We ran PBE+D3(BJ) on dibismuth tritelluride [R-3m] and found that its lattice constant a is 4.387 Å, its lattice constant c is 30.27 Å, its density is 7.904 g/cm³, its mean distance to the nearest neighbour is 3.103 Å and its mean spacing of the layers is 10.09 Å. Experimentally, Bi2Te3 (R-3m) has a = 4.38, c = 30.5 Å (rhombohedral) and a density of 7.642 g/cm³ (tellurobismuthite, natural mineral, Dahlonega). When the (110) surface of YSc3InN5 [I4mm] (9.2 Å film) is calculated with DFT-PBEsol, the surface energy is 1.06 J/m².